Simulation summary

GW (G0W0@PBE) predicts that In3AlGa2P6 [No. 157] has a computed band gap Eg of 1.74 eV.

PBE+D3(BJ) predicts that BaCaF4 [R-3m] has a computed band gap Eg of 6.44 eV.